Calculated properties

monoclinic CsSc<sub>4</sub>Se<sub>6</sub> [P2/m]; DFT (PBEsol); G-modulus 21 GPa; Young's modulus of elasticity 54 GPa
InPO4 [Pnma]; r2SCAN meta-GGA; G-modulus 39 GPa; Young's modulus of elasticity 87 GPa
monoclinic Ra<sub>3</sub>SnSi<sub>3</sub>Se [Cm]; r²SCAN+rVV10; G-modulus 21 GPa; Young's modulus of elasticity 52 GPa
tetragonal Ir<sub>6</sub>BeZnGa<sub>4</sub> [P4mm]; DFT (PBEsol); G-modulus 104 GPa; Young's modulus of elasticity 274 GPa
rhombohedral Ca<sub>3</sub>NiMnO<sub>6</sub> [R-3c]; r²SCAN+U; G-modulus 80 GPa; Young's modulus of elasticity 199 GPa
tetragonal Pb<sub>2</sub>Bi<sub>2</sub>O<sub>4</sub>Te [I4/mmm]; r²SCAN+rVV10; G-modulus 29 GPa; Young's modulus of elasticity 74 GPa
tetragonal KCa<sub>2</sub>Ni<sub>2</sub>Ru<sub>4</sub>Si<sub>2</sub>P<sub>4</sub> [I4/mmm]; r2SCAN meta-GGA; G-modulus 50 GPa; Young's modulus of elasticity 126 GPa
tetragonal BAs [P4<sub>2</sub>/mnm]; r2SCAN meta-GGA; G-modulus 107 GPa; Young's modulus of elasticity 252 GPa; vs experiment: BAs (cubic, F-43m): shear modulus 128 GPa, Young's modulus 388 GPa (single crystal)
LiMg3NiO5 [Cm]; r²SCAN+U; G-modulus 118 GPa; Young's modulus of elasticity 282 GPa
trigonal BeGaAlSbAsTe [P3m1]; r²SCAN+rVV10; G-modulus 39 GPa; Young's modulus of elasticity 98 GPa
monoclinic Sr<sub>2</sub>Hf<sub>3</sub>N<sub>5</sub> [P2<sub>1</sub>/m]; r2SCAN meta-GGA; G-modulus 121 GPa; Young's modulus of elasticity 287 GPa
tetragonal BaSrAlTaO<sub>6</sub> [P4/nmm]; r2SCAN meta-GGA; G-modulus 111 GPa; Young's modulus of elasticity 276 GPa
tetragonal Y<sub>5</sub>Ir<sub>4</sub>Ge<sub>10</sub> [P4/mbm]; r2SCAN meta-GGA; G-modulus 59 GPa; Young's modulus of elasticity 153 GPa
orthorhombic RbGaO<sub>2</sub> [Pbca]; r2SCAN meta-GGA; G-modulus 33 GPa; Young's modulus of elasticity 85 GPa
tetragonal Ba<sub>3</sub>TiS<sub>5</sub> [I4/mcm]; r2SCAN meta-GGA; G-modulus 24 GPa; Young's modulus of elasticity 61 GPa
LiZn5Ti12O30 [Cm]; r2SCAN meta-GGA; G-modulus 63 GPa; Young's modulus of elasticity 167 GPa
orthorhombic KAgMo<sub>3</sub>O<sub>10</sub> [Pnma]; r²SCAN+U; G-modulus 25 GPa; Young's modulus of elasticity 62 GPa
orthorhombic SrIrSi<sub>4</sub> [Pmma]; DFT (PBEsol); G-modulus 50 GPa; Young's modulus of elasticity 129 GPa
rhombohedral Ca<sub>3</sub>TeO<sub>6</sub> [R-3]; r2SCAN meta-GGA; G-modulus 51 GPa; Young's modulus of elasticity 133 GPa
HgSiTe2 [I4/mcm]; r²SCAN+rVV10; G-modulus 9 GPa; Young's modulus of elasticity 21 GPa
rhombohedral LiTiIO<sub>6</sub> [R-3]; r²SCAN+rVV10; G-modulus 21 GPa; Young's modulus of elasticity 55 GPa
tetragonal Li<sub>2</sub>TlZn<sub>4</sub>AlS<sub>8</sub> [P-42m]; r²SCAN+rVV10; G-modulus 26 GPa; Young's modulus of elasticity 69 GPa
trigonal Ta<sub>8</sub>W [P-31m]; r²SCAN+rVV10; G-modulus 71 GPa; Young's modulus of elasticity 193 GPa
tetragonal CrTi<sub>2</sub>VN<sub>4</sub> [I-4m2]; r2SCAN meta-GGA; G-modulus 186 GPa; Young's modulus of elasticity 455 GPa
MgAuGa [P-62m]; r2SCAN meta-GGA; G-modulus 36 GPa; Young's modulus of elasticity 95 GPa
monoclinic Cs<sub>2</sub>Mg<sub>15</sub>H<sub>32</sub> [C2/m]; r²SCAN+rVV10; G-modulus 22 GPa; Young's modulus of elasticity 53 GPa
CaMgHf2O6 [R-3, rhombohedral]; r2SCAN meta-GGA; G-modulus 68.5 GPa; Young's modulus of elasticity 178 GPa
tetragonal Ni<sub>4</sub>Zn<sub>3</sub>Si<sub>2</sub> [P4/mmm]; r2SCAN meta-GGA; G-modulus 66 GPa; Young's modulus of elasticity 174 GPa
L12 VAl<sub>3</sub> [Pm-3m]; r2SCAN meta-GGA; G-modulus 71 GPa; Young's modulus of elasticity 173 GPa
InSn2S6 [P-3m1]; r²SCAN+rVV10; G-modulus 14 GPa; Young's modulus of elasticity 37 GPa
orthorhombic Li<sub>2</sub>CuPO<sub>4</sub> [Pmn2<sub>1</sub>]; r2SCAN meta-GGA; G-modulus 42 GPa; Young's modulus of elasticity 108 GPa
MoCoB4 [Pmma]; r2SCAN meta-GGA; G-modulus 190 GPa; Young's modulus of elasticity 460 GPa